DFT results

Within r2SCAN meta-GGA, the (1-10) face of Bi6RuO12 (bismuth ruthenium oxide) (space group P-1) is found to have an ionisation energy of 4.53 eV. Within r2SCAN meta-GGA, MnGe (manganese germanide) (space group Pnma) is found to have an E_form of 0.03 eV/atom. Cs8MnSn8I7O48 (space group P312) was studied in r2SCANh, where its average volume per atom equals 18.2 Å^3/atom. Within r2SCAN meta-GGA, GeSi2N4 (space group P6_3/m) is found to have a rigidity modulus of 115 GPa and a tensile modulus of 295 GPa. Ga(TeO3)(OH) (space group P21/m) was studied in vdW-DF-cx, where its density ρ equals 5.39 g/cm³ and its energy relative to competing phases equals 33 meV atom⁻¹. the V-Ru compound VRu3 (space group P6_3/mmc) was studied in r2SCAN meta-GGA, where its density ρ equals 10.94 g/cm³, its energy relative to competing phases equals 71 meV atom⁻¹, its cohesive energy equals 6.01 eV/atom and its density of states at the Fermi level equals 1.25 per eV per atom. BeGaAsTe (space group P222_1) was studied in r2SCAN meta-GGA, where its r2SCAN electronic dielectric constant equals 9.04. the Ni-Cu-Al compound Ni2CuAl (space group P4/mmm) was studied in r2SCAN meta-GGA, where its incompressibility equals 186 GPa.